Al$_{2}$PAs in R3m (uniaxial strain ∥ [0001]: +3%) was studied in r²SCAN, where its energy relative to the unstrained cell equals 8.828 meV/atom and its uniaxial stress, positive in tension equals 4.391 GPa.

GeSi$_{3}$C$_{3}$Sn in Cm ((100) plane strained biaxially by +0.5%) was studied in PET-OMat-S (machine-learned potential), where its energy relative to the unstrained cell equals 0.769 meV/atom and its mean in-plane stress, positive in tension equals 1.677 GPa.

MgPb$_{2}$S$_{2}$Se in Imm2 ((100) plane strained biaxially by +1.5%) was studied in MACE-MPA-0 (machine-learned potential), where its energy relative to the unstrained cell equals 3.391 meV/atom and its mean in-plane stress, positive in tension equals 1.404 GPa.

the cadmium mercury zinc sulfide Cd$_{2}$HgZnS$_{4}$ in P3m1 (uniaxial strain ∥ [11$\bar{2}$0]: -2%) was studied in Stillinger-Weber (force field), where its energy relative to the unstrained cell equals 2.989 meV/atom and its uniaxial stress, positive in tension equals -2.030 GPa.

Within MEAM (force field), rock-salt TiN in Fm-3m (+1% uniaxial strain along [110], other dimensions held) is found to have an energy relative to the unstrained cell of 1.706 meV/atom and a uniaxial stress, positive in tension of 5.657 GPa.

the gallium aluminum nitride GaAlN$_{2}$ in P3m1 ((0001) plane strained biaxially by +2%) was studied in r²SCAN, where its energy relative to the unstrained cell equals 11.95 meV/atom and its mean in-plane stress, positive in tension equals 8.713 GPa.

GeSi$_{6}$C$_{7}$ in R3m (uniaxial strain ∥ [11$\bar{2}$0]: +1%) was studied in PET-OMAD-S (machine-learned potential), where its energy relative to the unstrained cell equals 1.337 meV/atom and its uniaxial stress, positive in tension equals 4.094 GPa.

Cu$_{4}$ICl$_{3}$ in P$\bar{4}$3m ((111) plane strained biaxially by -1%) was studied in MACE-MPA-0 (machine-learned potential), where its energy relative to the unstrained cell equals 0.836 meV/atom and its mean in-plane stress, positive in tension equals -0.600 GPa.

Within SevenNet-0 (machine-learned potential), Mg2ZnO3 in P-3m1 (+3% uniaxial strain along [0001], other dimensions held) is found to have an energy relative to the unstrained cell of 7.630 meV/atom and a uniaxial stress, positive in tension of 8.349 GPa.

CdZnO2 in P3m1 (+0.75% uniaxial strain along [0001]) was studied in PET-OMat-S (machine-learned potential), where its energy relative to the unstrained cell equals 0.266 meV/atom and its uniaxial stress, positive in tension equals 0.807 GPa.

Within AM05, 4H-zinc monosulfide (+1.6% biaxial strain in (0001), no Poisson relaxation) is found to have an energy relative to the unstrained cell of 5.553 meV/atom and a mean in-plane stress, positive in tension of 2.893 GPa.

Within PET-OMat-S (machine-learned potential), the tantalum sulfide Ta$_{3}$S$_{4}$ in C2/m (uniaxial strain ∥ [100]: -2%) is found to have an energy relative to the unstrained cell of 2.982 meV/atom and a uniaxial stress, positive in tension of -2.711 GPa.

In$_{3}$GaP$_{2}$As$_{2}$ in Cm ((010) plane strained biaxially by +1.6%) was studied in GGA-PBE, where its energy relative to the unstrained cell equals 4.763 meV/atom and its mean in-plane stress, positive in tension equals 1.808 GPa.

rutile chromium(IV) oxide in P4$_{2}$/mnm (uniaxial strain ∥ [001]: +1%) was studied in SevenNet-0 (machine-learned potential), where its energy relative to the unstrained cell equals 0.573 meV/atom and its uniaxial stress, positive in tension equals 1.814 GPa.

Within GGA-PBEsol, Pb$_{4}$S$_{2}$SeTe in Cmmm (uniaxial strain ∥ [010]: -2%) is found to have an energy relative to the unstrained cell of 5.291 meV/atom and a uniaxial stress, positive in tension of -3.062 GPa.

Within SevenNet-0 (machine-learned potential), MoPAs in Cm (+1.6% uniaxial strain along [100]) is found to have an energy relative to the unstrained cell of 1.466 meV/atom and a uniaxial stress, positive in tension of 1.798 GPa.